| compound | system | theory | remark | result |
|---|---|---|---|---|
| hexagonal BN | silicon replacing boron next to silicon replacing boron, at the measured lattice, charge +1, spin 1/2, about C1 symmetry, nucleus: Si with 3 N at 1.69 to 1.71 Å, part of the defect and with the most spin | HSE06 | the isotropic part lacks core polarization | isotropic hyperfine constant a(²⁹Si) -870 MHz; ²⁹Si dipolar hyperfine coupling T (A∥ = a$_{iso}$ + 2T) -61.8 MHz |
| polar orthorhombic (Pca21) Hf0.75Zr0.25O2 with Sc on 12.5% of the cation sites and compensating vacancies on 3.12% of the O sites | stress-free, one quasi-random Hf21Zr7Sc4O62 cell | r²SCAN+rVV10 | - | effective coordination number (ECN) of Sc 6.2; mean bond length at Sc sites 2.135 Å; effective coordination number (ECN) of Hf 6.6; mean bond length at Hf sites 2.125 Å; effective coordination number (ECN) of Zr 6.5; mean bond length at Zr sites 2.138 Å |
| Ga$_{2}$O$_{3}$ in the amorphous state | O atom (bonded to 3 Ga at 1.86 to 2.02 Å), melt-quench model no. 8, without defects | LAK on r²SCAN geometries | such values missed their lab check; a learned potential made the glass | nuclear quadrupole coupling constant C_Q of ¹⁷O 4.61 MHz |
| β-Si$_{3}$N$_{4}$(0001) with surface densities of 6.0 nm⁻² for NH$_{2}$ and 6.0 nm⁻² for NH | band of the symmetric N-H stretch of NH2 bonded to Hf (2 modes per cell) at the reacting site after the step N-Hf(NH2)(NMe2)2* + NH3 → N-Hf(NH2)2(NMe2)* + HNMe2 (earlier: Hf(NMe2)4 binds at N-H and loses NMe2 as HNMe2, then NH3 replaces the grafted group's NMe2 with NH2, releasing HNMe2), in-plane cell area of 1.5 nm² | PBEsol | not checked against measurements; another conformer than in r2SCAN+rVV10; the product may have lower forms | infrared intensity per cell for polarization perpendicular to the surface 4.1 km/mol |
| isolated In adatom at the A step of stepped Pd(111) (square microfacet) | - | transition-state theory on PBEsol | the same calculation in r2SCAN+rVV10 missed its lab check on barriers; the prefactor is assumed, and may be tenfold off | rate constant k(25 °C) per path for descent of the step by the exchange mechanism 12000 s⁻¹; rate constant k(100 °C) per path for descent of the step by the exchange mechanism 490000 s⁻¹; rate constant k(250 °C) per path for descent of the step by the exchange mechanism 3.5e+07 s⁻¹; rate constant k(400 °C) per path for descent of the step by the exchange mechanism 3.8e+08 s⁻¹ |
| H$_{3}$O⁺-mediated In–P bond hydrolysis in InCl$_{2}$(H$_{2}$O)–PH$_{2}$ (InP cluster model) in aqueous solution | hydrolysis in 1 M etchant with 3 extra explicit solvent waters | B3LYP-D4/C-PCM | this method missed its lab check; the metal has fewer neighbors than in many solids, so may react far more easily than its film; the metal may hold too few waters; ωB97M-V's barriers on metals are below measured ones | free energy difference at 25 °C between the two points that fix the ωB97M-V barrier (upper minus lower) 60.5 kJ mol⁻¹ |
| unsupported orthorhombic GeO$_{2}$(110) film (α-PbO$_{2}$ type, Pbcn, 4 cation layers) | 3 adsorbed H$_{2}$O per face per 33 Å² surface unit cell, indices based on a 4.3 × 5.3 × 4.8 Å unit cell | r²SCAN+rVV10 | this method missed its lab check | E$_{surf}$ (mean of both faces, relative to the crystal and free H2O at 0 K) -0.62 J/m^2; [E(slab + n H$_{2}$O) − E(bare slab) − n E(H$_{2}$O)]/n -1.582 eV |
| transition state of the gas-phase protolysis InCp + HCl → InCl + CpH | on the singlet potential energy surface | ωB97X-D3(BJ) | - | distance between the H and C atoms of the bond being made 1.63 Å; H–C Mayer bond order (forming bond) 0.24 |